crystal & space group & case & method & remark & result \\
\hline
Mo2N & I41/amd & Be migration by the interstitial mechanism & DFT-r2SCAN & - & Bader atomic charge of beryllium in the transition-state configuration 1.38 e; local magnetic moment on Be in the transition state 0 μ_B; relaxation volume at the saddle point 10.3 Å^3; nearest beryllium-nitrogen distance at the transition state 1.67 Å; nearest beryllium-molybdenum distance at the transition state 2.15 Å \\
cluster of 2 Ta atoms on α-cristobalite SiO2(101) terminated by 2.4 OSi(CH3)3 and 2.4 OH groups per square nanometer & - & lowest-energy isomer identified, without surface reaction & rev-vdW-DF2 & the same calculation in r2SCAN+rVV10 missed its lab check; an atom lies within the surface; may include a change of the surface itself; rests on an intact structure that is metastable against reacting with the surface; the flat form isn't level & Eb = [n E_adatom/slab − E_cluster/slab − (n − 1) E_slab]/n 2.50 eV; detachment energy of one atom to an isolated adatom 5.00 eV \\
HfZrO4 (HZO) & Pc & (La(Zr) + N(O)) complex, polar orthorhombic phase, Hf and Zr in alternate (001) planes, charge +1, spin 1/2, on the O site with 2 Hf and 2 Zr at a mean 2.19 Å, about C1 symmetry, nucleus: Zr with 6 O at 1.97 to 2.25 Å and 1 N at 2.17 Å, 2.17 Å from the atom with the most spin & DFT-HSE06 & the isotropic part is numerically unsure by about 3 MHz; the isotropic part lacks core polarization & smallest-magnitude principal value of the ⁹¹Zr hyperfine tensor 5.62 MHz; ⁹¹Zr principal hyperfine coupling constant of intermediate magnitude 5.77 MHz; zirconium-91 principal hyperfine coupling (largest in magnitude) 6.85 MHz \\
amorphous oxide of In and Ga in the atomic ratio 1:5 & - & Ga atom (bonded to 4 O; 3.59 Å from the defect) at interstitial H (charge +1; as a hydroxyl; nearest metals Ga at 2.3 Å, Ga at 2.5 Å, Ga at 2.5 Å, Ga at 2.7 Å and Ga at 3.2 Å) & DFT-r2SCAN & not checked against measurements; a learned potential made the glass; without the cell's charged background, about 0.2 eV higher per unit of positive charge; with the core hole its sign may differ & Ga 1s binding energy shift without final-state effects, relative to the Ga average in the defect-free film 0.23 eV; change in the atom's initial-state Ga 1s binding energy on introducing the defect 0.09 eV \\
Ge (germanium) & - & (C(Ge) + S(Ge)) complex, at the measured lattice, charge 0, atom: C with 3 Ge at 1.94 Å, part of the defect & DFT-r2SCAN & - & net Bader charge on C in the ground state -1.24 e \\
single V adatom on clean tetragonal W2N(001) (β-Mo2N structure) & - & - & rev-vdW-DF2 & the same calculation in r2SCAN+rVV10 missed its lab check on metal adatoms; the adatom is metastable, as it's lower once it enters or rearranges the surface; functionals disagree on its spin; the surface is metastable, as it has a lower form & Ead, free-atom reference (negative for exothermic adsorption) -4.421 eV \\
single manganese adatom on copper (100) subjected to 3% in-plane biaxial compression & - & - & DFT-PBEsol & the same calculation in r2SCAN+rVV10 missed its lab check on metal adatoms & Ead, free-atom reference (negative for exothermic adsorption) -3.036 eV \\
Sc(N(CH3)2)2(SiH3) + SiH3N(CH3)2 product channel of the gas-phase Sc(N(CH3)2)3 + Si2H6 reaction & - & - & transition-state theory with Eckart tunneling on ωB97M-V//ωB97X-D3(BJ) & not checked against measurements; overstated, as the saddle lies below the reactants & base-10 logarithm of the high-pressure-limit probability of reaction per collision at 100 °C -5.1; base-10 logarithm of the high-pressure-limit probability of reaction per collision at 200 °C -5.3; base-10 logarithm of the high-pressure-limit probability of reaction per collision at 300 °C -5.5; base-10 logarithm of the high-pressure-limit probability of reaction per collision at 400 °C -5.5 \\
Al8Mo3 & C2/m & (N(i) + V(Al)) complex, vacant Al 4i site, closest neighbor Mo (2.55 Å), cell angle β = 101° & DFT-PBEsol & not checked against measurements & relative formation energy of N (most stable site = 0) under extreme Al-rich conditions, at which a native defect forms at no energy cost 1.61 eV; relative formation energy of N (most stable site = 0) under extreme Mo-rich conditions, at which a native defect forms at no energy cost 0.65 eV; ΔEf relative to the most stable N site (midpoint chemical potentials) 1.11 eV \\
initial complex of MoO2(CH3)Br with Al(CH3)3 on the gas-phase ligand-exchange pathway to MoO2(CH3)2 + Al(CH3)2Br & - & spin multiplicity 1 & ωB97M-V//ωB97X-D3(BJ) & not checked against measurements & enthalpy relative to the separated reactants at 298 K -84.6 kJ mol⁻¹ \\
C (carbon) & Fd-3m & (S(C) + V(C)) complex, total magnetization (μB): 0 for q = 0, 1 for q = -1 & r2SCAN + one-dimensional multiphonon theory with HSE06 coupling & other routes probably dominate; such values missed their lab check badly, and real capture can be far faster & electron capture cross-section σn at 300 K via direct multiphonon emission, defect charge q = 0 before capture 7.6e-22 cm² \\
3C-silicon carbide & F-43m & (B(C) + H(i)) complex, 3C polytype, charge +1, spin 1/2, about C2v symmetry, nucleus: B with 1 H at 1.18 Å and 4 Si at 2.01 to 2.03 Å, part of the defect and with the most spin & PBEsol on HSE06 geometries & probably depends on the cell's size & a_iso(¹¹B) 4.54 MHz; b(¹¹B) (A∥ = a + 2b) 11.0 MHz; ¹¹B quadrupolar coupling constant CQ -0.59 MHz; integrated spin magnetization in the atom's Voronoi volume 0.144 electrons \\
Si(001)-(2×1) surface terminated with hydrogen except at the reaction site & - & band of the symmetric C-H stretch of CH3 bonded to Si (one mode per cell) at the reacting site after the step SiH3CH3(g) → SiH3* + CH3* (at the two atoms of one dimer (bare Si and bare Ge)), simulation cell of 2.4 nm² & DFT-PBEsol & not checked against measurements; the product may have lower forms; rough, from few k-points & in-plane IR intensity per cell (x + y) 0.1 km/mol \\
amorphous oxide of Ga and Zn in the atomic ratio 1:5 & - & Zn atom (bonded to 4 O; 3.00 Å from the defect) at an O vacancy (charge +2; the missing O was bonded to 4 Zn; nearest metals Zn at 2.1 Å, Zn at 2.4 Å, Zn at 2.5 Å, Zn at 2.5 Å and Zn at 3.0 Å) & LAK on r2SCAN geometries & such values missed their lab check; a learned potential made the glass & ⁶⁷Zn C_Q 25.5 MHz \\
amorphous oxide of In and Zn in the atomic ratio 5:1 & - & O atom (bonded to 3 In at 2.03 to 2.21 Å), quenched sample no. 4, free of defects & DFT-r2SCAN & such values missed their lab check; a learned potential made the glass & ¹⁷O quadrupole coupling C_Q (eQV_zz/h) 3.41 MHz; electric field gradient asymmetry parameter 0.69 \\
Au on 1L 1T-HfSe2 (one adsorbed atom) & - & - & HSE06+D3(BJ)//r2SCAN+rVV10 & the same calculation in r2SCAN+rVV10 missed its lab check on metal adatoms; the program warned about an electronic state; may depend on the cell and k-mesh & Ead, free-atom reference (negative for exothermic adsorption) -1.411 eV \\
amorphous In-Ga-Zn-O (In:Ga:Zn = 2:3:1) & - & Zn atom (bonded to 4 O; 3.90 Å from the defect) at an O vacancy holding one H (charge -1; as H on metal; the missing O was bonded to 1 In, 1 Ga and 1 Zn; nearest metals In at 1.8 Å, Zn at 2.1 Å, Ga at 2.3 Å, In at 3.2 Å and In at 3.3 Å) & DFT-r2SCAN & not checked against measurements; a learned potential made the glass; it may ionize in a larger cell; metals trap two of the electrons, and in HSE06 such forms are almost never as stable as charge +1; includes a lasting rearrangement of the glass; without the cell's charged background, about 0.2 eV higher per unit of positive charge; with the core hole its sign may differ & Zn 1s binding energy shift without final-state effects, relative to the Zn average in the defect-free film -0.07 eV; change in the atom's initial-state Zn 1s binding energy on introducing the defect -0.17 eV \\
wurtzite AlN & P63mc & Be on Al's site next to Y on Al's site, charge 0, spin 1/2, about C1 symmetry, nucleus: Al with 4 N at 1.84 to 1.94 Å, 1.94 Å from the atom with the most spin & DD-PBE0 on HSE06 geometries & the isotropic part lacks core polarization & isotropic component of the aluminum-27 hyperfine interaction -19.1 MHz; ²⁷Al anisotropic hyperfine constant b (A∥ = a + 2b) 0.75 MHz \\
alpha-aluminum oxide & R-3c & (Ga(Al) + Ga(Al)) complex, charge +1, spin 1/2, about C1 symmetry, nucleus: Al with 6 O at 1.84 to 1.96 Å, 1.91 Å from the atom with the most spin & r2SCAN on HSE06 geometries & - & ²⁷Al nuclear quadrupole coupling constant (NQCC) -2.28 MHz; integrated spin magnetization in the atom's Voronoi volume -0.005 electrons \\
clean aluminum (111) surface & - & ordered monolayer of the carboxylic acid C19H38O2 (R-COOH → RCOO* + ½ H2, R = octadecyl), 1-molecule cell, 4.84 molecules/nm² & optB88-vdW on rev-vdW-DF2 geometries & this kind of calculation missed its lab check; such changes were mostly too negative; noisy by about 0.05 eV; a thicker slab binds a little more weakly & coating-induced work function change -1.84 eV \\
gas-phase abstraction Si(CH3)3(N(CH3)2) + CF3 → Si(CH2)(CH3)2(N(CH3)2) + CHF3 & - & - & transition-state theory with Eckart tunneling on PW6B95-D3(BJ)//ωB97X-D3(BJ) & - & decadic logarithm of the reaction rate constant in cm³ per molecule per second at 100 °C in the high-pressure limit -17.4; decadic logarithm of the reaction rate constant in cm³ per molecule per second at 200 °C in the high-pressure limit -16.9; decadic logarithm of the reaction rate constant in cm³ per molecule per second at 300 °C in the high-pressure limit -16.5; decadic logarithm of the reaction rate constant in cm³ per molecule per second at 400 °C in the high-pressure limit -16.2 \\
hydroxylated (001) face of anatase-phase TiO2 bearing 4.7 terminal OH groups per square nanometer & - & N atom (in C7H20NSi, which has no bond to the surface; bonded to H, 2 C and Si; donating an H bond to O) of reacted SiMe3(NEt2) (turned into C7H20NSi (with H from the slab, with no bond to the surface)), adsorbate coverage of 0.78 per nm² & PBEsol ΔSCF on r2SCAN+rVV10 geometries & not checked against measurements; the real surface's full reconstruction is left out; other products may be lower & core-level N 1s binding-energy shift (relative to N bonded to 2 C and Si in gaseous SiMe3(NEt2)) 2.88 eV \\
fluorite calcium fluoride & - & Au(Ca) & DD-RSH-CAM & spin-orbit coupling matters here, and is left out; less sure for a partly filled d or f shell; the carriers may be the host's own; a charge may not be stable; the host's gap may be too wide; this method missed its lab check & ε(3+/2+) − Ev 2.69 eV; Ec − ε(3+/2+) 10.65 eV; ε(2+/+) − Ev 3.10 eV; Ec − ε(2+/+) 10.24 eV \\
NiAl & Pm-3m & Os on Ni's site & RPBE on r2SCAN geometries & not checked against measurements & heat of solution of osmium (references: bulk Os and bulk Ni) 0.56 eV \\